Calculated properties

* C6H7N3O3 (P2_1/c), biaxially strained by +0.8% in the (001) plane: RS-DDH calculated bandgap 5.83 eV
* RbBrCl2 (R-3m), biaxially strained by -2% in the (0001) plane: PBEsol calculated bandgap 2.22 eV
* helium (He) (Fm-3m), pressurized to 4 GPa: HSE06+D3 calculated bandgap 20.87 eV
* C10H2F4O2S (P-1): r2SCAN+rVV10 calculated bandgap 3.15 eV
* CsTaF6 (R-3m), on the lattice of RbTaF6: HSE06 calculated bandgap 8.53 eV
* K2CdSiTe4 (I-42m), biaxially strained by +3% in the (110) plane: HSE06 calculated bandgap 1.93 eV
* InAl5As4P2 (P3m1), pressurized to 4 GPa: DD-r2SCANH calculated bandgap 2.36 eV
* RbMoTeO6 (P-31c): HSE06 calculated bandgap 0.00 eV
* Au9InSn2 (P-6m2), biaxially strained by -3% in the (0001) plane: LDA calculated bandgap 0.00 eV
* Y2TiFe3Ge4 (C222), on the lattice of Y2MnFe3Ge4: PBEsol calculated bandgap 0.00 eV
* Sr2ZrAu3Sb4 (P-4m2): HISS calculated bandgap 0.00 eV
* Na2LiCoH6 (P-3m1): r2SCANh calculated bandgap 3.56 eV
* Nb2V3Mo (R-3m): HSE06 calculated bandgap 0.00 eV
* NpCuSbO (P4/nmm), +5.4% [110]/[001] shear strain: HSE06 calculated bandgap 0.00 eV
* C6H5IN2 (P-1), at 4 GPa: EV93 calculated bandgap 1.24 eV
* open-framework elemental silicon (Si24) (Cmcm), uniaxially strained by -0.8% along [001]: GLLB-SC calculated bandgap 0.93 eV [measured: unstrained Si (open-framework Si24, Cmcm): band gap 1.3 eV (quasidirect)]
* TiRh6Au2 (Immm): SOGGA calculated bandgap 0.00 eV
* Sc2IrNi2Pt (P1): HSE06 calculated bandgap 0.00 eV
* Na3GaI4 (I4/mmm), uniaxially strained by -3% along [110]: r2SCAN calculated bandgap 2.19 eV
* CoCuBi3 (P6_3mc): LDA calculated bandgap 0.00 eV
* Mg3Y3PtCu2 (P-62m), pressurized to 4 GPa: HSE06 calculated bandgap 0.00 eV
* RuFeNi4 (Pmmm): MS-PBEl calculated bandgap 0.00 eV
* NbAl8 (I4/mmm): HSE06 calculated bandgap 0.00 eV
* MgMoN2 (P6_3/mmc), biaxially strained by -1.5% in the (0001) plane: PBE0@PBE calculated bandgap 2.26 eV